First-principles data

r2SCAN+rVV10 predicts that K2NiTe2 in Immm has a total magnetic moment per atom of 0.00 μB/atom. r2SCAN+rVV10 gives Rb9In4As7 in Cmce a total magnetic moment per atom of 0.00 μB/atom.